transition-state theory on rev-vdW-DF2//r²SCAN+rVV10 predicts that the reaction [C4H12NSi]* + Ru(chd)(CO)3 → [C4H12NSi]Ru(chd)(CO)2* + CO (Ru(chd)(CO)3 = tricarbonyl(1,3-cyclohexadiene)ruthenium) at a full inhibitor layer of bis(dimethylamino)dimethylsilane (bound by SiMe2(NMe2)2 + H* → SiC4H12N* + C2H7N; 0.7 per nm²) on amorphous SiO<sub>2</sub> with a methylated surface, used as a model of SiOCH, having 2.8 Si-CH<sub>3</sub> and 1.4 OH per square nanometer (1.45 nm² periodic slab, gas held at 10 Pa) (remark: not checked against measurements; an unconfirmed saddle; one patch of a glass that a learned potential made; the slab may have a lower form; with estimated vibrations) has an Arrhenius activation energy at 250 °C, relative to the adsorbed state of 1.84 eV, a base-10 logarithm of the unimolecular rate constant from the adsorbed state in s⁻¹ at 250 °C of -5.0, a log10 of the reverse rate constant in s⁻¹ at 250 °C of 6.9 and a log10 of the reaction probability per surface collision at 250 °C of -18.8.
transition-state theory on ωB97M-V//r²SCAN+rVV10 gives the reaction O-H* + Hf(NEtMe)4 → O-Hf(NEtMe)3* + HNEtMe (Hf(NEtMe)4 = tetrakis(ethylmethylamido)hafnium) at a full inhibitor layer of acetylacetone (enol) (bound by Hacac + OH* → C5H7O2* + H2O; 3.3 per nm²) on amorphous HfO2 with 6.7 OH per nm² (1.19 nm² cell, gas at 10 Pa) (remark: not checked against measurements; a surface atom is drawn up, over an unknown barrier; an unconfirmed saddle; crowded by its periodic images; one patch of a glass that a learned potential made; with estimated vibrations) an Arrhenius activation energy at 250 °C, relative to the adsorbed state of 1.86 eV and a base-10 logarithm of the unimolecular rate constant from the adsorbed state in s⁻¹ at 250 °C of -8.6.